Compound, Theory, Remark, Result
individual B atom on the (111) surface of Au, transition-state theory on RPBE with r2SCAN+rVV10's prefactor, "the same calculation in r2SCAN+rVV10 missed its lab check on barriers; only a scale, as the barrier is under 3 kT", Γ_hop per path in the easiest direction at 100 °C 1.2e+12 s⁻¹; Γ_hop per path in the easiest direction at 250 °C 2.6e+12 s⁻¹; Γ_hop per path in the easiest direction at 400 °C 4e+12 s⁻¹
isolated Al atom on TiN(111) capped with a complete layer of F on the lattice sites of the next N layer, transition-state theory on rev-vdW-DF2 with r2SCAN+rVV10's prefactor, "the same calculation in r2SCAN+rVV10 missed its lab check on barriers; the adatom is metastable, as it's lower once it enters or rearranges the surface; an idealized termination; only a scale, as the barrier is under 3 kT", Γ_hop per path in the easiest direction at 25 °C 4.3e+11 s⁻¹; Γ_hop per path in the easiest direction at 100 °C 6.4e+11 s⁻¹; Γ_hop per path in the easiest direction at 250 °C 1e+12 s⁻¹; Γ_hop per path in the easiest direction at 400 °C 1.3e+12 s⁻¹
individual C atom on the (110) surface of Rh, transition-state theory on RPBE with PBEsol's prefactor, the same calculation in r2SCAN+rVV10 missed its lab check on barriers, Γ_hop per path in the easiest direction at 25 °C 0.094 s⁻¹; Γ_hop per path in the easiest direction at 100 °C 67 s⁻¹; Γ_hop per path in the easiest direction at 250 °C 120000 s⁻¹; Γ_hop per path in the easiest direction at 400 °C 8.2e+06 s⁻¹
Ga adatom on bare InP(110), transition-state theory on HSE06//r2SCAN+rVV10 with r2SCAN+rVV10's prefactor, the same calculation in r2SCAN+rVV10 missed its lab check on barriers, Γ_hop per path in the easiest direction at 25 °C 1.7e+10 s⁻¹; Γ_hop per path in the easiest direction at 100 °C 4.3e+10 s⁻¹
"a single N adatom on bare CoSi2(111), ending in a Si-Co-Si trilayer", transition-state theory on RPBE, "the same calculation in r2SCAN+rVV10 missed its lab check on barriers; the prefactor is assumed, and may be tenfold off", Γ_hop per path in the easiest direction at 25 °C 2700 s⁻¹; Γ_hop per path in the easiest direction at 100 °C 260000 s⁻¹; Γ_hop per path in the easiest direction at 250 °C 5e+07 s⁻¹; Γ_hop per path in the easiest direction at 400 °C 1e+09 s⁻¹
one Au atom adsorbed on a monolayer of h-BN, transition-state theory on rev-vdW-DF2, "the same calculation in r2SCAN+rVV10 missed its lab check on barriers; the prefactor is assumed, and may be tenfold off; only a scale, as the barrier is under 3 kT", Γ_hop per path in the easiest direction at 25 °C 1e+12 s⁻¹; Γ_hop per path in the easiest direction at 100 °C 1.9e+12 s⁻¹; Γ_hop per path in the easiest direction at 250 °C 3.9e+12 s⁻¹; Γ_hop per path in the easiest direction at 400 °C 6.3e+12 s⁻¹
isolated H adatom on clean m-ZrO2(-111), transition-state theory on r2SCAN+rVV10, this method missed its lab check on barriers; it may desorb before it hops; may depend on the cell and k-mesh, Γ_hop per path in the easiest direction at 25 °C 8.8e-16 s⁻¹; Γ_hop per path in the easiest direction at 100 °C 3.8e-10 s⁻¹; Γ_hop per path in the easiest direction at 250 °C 0.0010 s⁻¹; Γ_hop per path in the easiest direction at 400 °C 3.7 s⁻¹
a single Sb adatom on Ta(100), transition-state theory on r2SCAN+rVV10, this method missed its lab check on barriers, Γ_hop per path in the easiest direction at 25 °C 9.7e-23 s⁻¹; Γ_hop per path in the easiest direction at 100 °C 8.9e-16 s⁻¹; Γ_hop per path in the easiest direction at 250 °C 7.8e-08 s⁻¹; Γ_hop per path in the easiest direction at 400 °C 0.0020 s⁻¹
single Ag adatom on 3% biaxially tensile-strained Ru(0001), transition-state theory on PBEsol with r2SCAN+rVV10's prefactor, not checked against measurements, Γ_hop per path in the easiest direction at 25 °C 4.4e+10 s⁻¹
a single Os adatom on bare α-Al2O3(0001), transition-state theory on HSE06//r2SCAN+rVV10 with r2SCAN+rVV10's prefactor, the same calculation in r2SCAN+rVV10 missed its lab check on barriers, Γ_hop per path in the easiest direction at 25 °C 1.8e+06 s⁻¹; Γ_hop per path in the easiest direction at 100 °C 3.1e+07 s⁻¹; Γ_hop per path in the easiest direction at 250 °C 8.3e+08 s⁻¹; Γ_hop per path in the easiest direction at 400 °C 5.1e+09 s⁻¹
a single Pt adatom on Mo(110) under 3% of biaxial tension, transition-state theory on r2SCAN+rVV10, not checked against measurements, Γ_hop per path in the easiest direction at 25 °C 410 s⁻¹; Γ_hop per path in the easiest direction at 100 °C 31000 s⁻¹; Γ_hop per path in the easiest direction at 250 °C 4.3e+06 s⁻¹; Γ_hop per path in the easiest direction at 400 °C 6.6e+07 s⁻¹
a single Mo adatom on Cu(111) with Cr in a quarter of its top layer, transition-state theory on r2SCAN+rVV10 with PBEsol's prefactor, "not checked against measurements; functionals disagree on its spin; the added element's arrangement is assumed; only a scale, as the barrier is under 3 kT", Γ_hop per path in the easiest direction at 400 °C 1.7e+11 s⁻¹
individual Bi atom on the (0001) surface of Mg, transition-state theory on RPBE with r2SCAN+rVV10's prefactor, "the same calculation in r2SCAN+rVV10 missed its lab check on barriers; only a scale, as the barrier is under 3 kT", Γ_hop per path in the easiest direction at 100 °C 1e+11 s⁻¹; Γ_hop per path in the easiest direction at 250 °C 2.1e+11 s⁻¹; Γ_hop per path in the easiest direction at 400 °C 3.1e+11 s⁻¹
isolated Ru adatom on monolayer WSe2 under 3% biaxial tensile strain, transition-state theory on rev-vdW-DF2 with r2SCAN+rVV10's prefactor, the same calculation in r2SCAN+rVV10 missed its lab check on barriers, Γ_hop per path in the easiest direction at 25 °C 5.9e-06 s⁻¹; Γ_hop per path in the easiest direction at 100 °C 0.026 s⁻¹; Γ_hop per path in the easiest direction at 250 °C 360 s⁻¹; Γ_hop per path in the easiest direction at 400 °C 71000 s⁻¹
one Re adatom on a bare (010)-oriented NiSi surface (Pnma cell with its shortest axis along b), transition-state theory on r2SCAN+rVV10, "this method missed its lab check on barriers; probably depends on the cell's size; the thin slab distorts; the surface is metastable, as it has a lower form", Γ_hop per path in the easiest direction at 25 °C 8.5e-30 s⁻¹; Γ_hop per path in the easiest direction at 100 °C 2.2e-21 s⁻¹; Γ_hop per path in the easiest direction at 250 °C 8.7e-12 s⁻¹; Γ_hop per path in the easiest direction at 400 °C 1.8e-06 s⁻¹
individual Al atom on the (100) surface of Ir, transition-state theory on r2SCAN+rVV10, this method missed its lab check on barriers, Γ_hop per path in the easiest direction at 25 °C 9e-08 s⁻¹; Γ_hop per path in the easiest direction at 100 °C 0.00093 s⁻¹; Γ_hop per path in the easiest direction at 250 °C 35 s⁻¹; Γ_hop per path in the easiest direction at 400 °C 12000 s⁻¹
isolated W adatom on Pt(111) covered with 0.25 ML of I, transition-state theory on PBEsol, "not checked against measurements; it has partly or wholly broken a bond of the surface; the added element's arrangement is assumed; the prefactor is assumed, and may be tenfold off", Γ_hop per path in the easiest direction at 25 °C 1.8e+07 s⁻¹; Γ_hop per path in the easiest direction at 100 °C 3e+08 s⁻¹; Γ_hop per path in the easiest direction at 250 °C 7.7e+09 s⁻¹; Γ_hop per path in the easiest direction at 400 °C 5e+10 s⁻¹
single Pt adatom on 3% biaxially tensile-strained Ag(111), transition-state theory on RPBE with r2SCAN+rVV10's prefactor, "not checked against measurements; only a scale, as the barrier is under 3 kT", Γ_hop per path in the easiest direction at 25 °C 3e+11 s⁻¹; Γ_hop per path in the easiest direction at 100 °C 4.4e+11 s⁻¹; Γ_hop per path in the easiest direction at 250 °C 6.9e+11 s⁻¹; Γ_hop per path in the easiest direction at 400 °C 8.7e+11 s⁻¹
a single Sn adatom on Pd(100), transition-state theory on r2SCAN+rVV10 with PBEsol's prefactor, this method missed its lab check on barriers; the slab's magnetism may be an artefact, Γ_hop per path in the easiest direction at 25 °C 0.00084 s⁻¹; Γ_hop per path in the easiest direction at 100 °C 1.1 s⁻¹; Γ_hop per path in the easiest direction at 250 °C 4100 s⁻¹; Γ_hop per path in the easiest direction at 400 °C 390000 s⁻¹
a single Zn adatom on monolayer MoTe2, transition-state theory on rev-vdW-DF2 with r2SCAN+rVV10's prefactor, "the same calculation in r2SCAN+rVV10 missed its lab check on barriers; only a scale, as the barrier is under 3 kT", Γ_hop per path in the easiest direction at 25 °C 4.5e+11 s⁻¹; Γ_hop per path in the easiest direction at 100 °C 5.3e+11 s⁻¹; Γ_hop per path in the easiest direction at 250 °C 6.2e+11 s⁻¹; Γ_hop per path in the easiest direction at 400 °C 6.9e+11 s⁻¹
single Al adatom on 3% biaxially tensile-strained Co(0001), transition-state theory on r2SCAN+rVV10 with RPBE's prefactor, not checked against measurements, Γ_hop per path in the easiest direction at 25 °C 5.5e+09 s⁻¹; Γ_hop per path in the easiest direction at 100 °C 1.8e+10 s⁻¹; Γ_hop per path in the easiest direction at 250 °C 7.1e+10 s⁻¹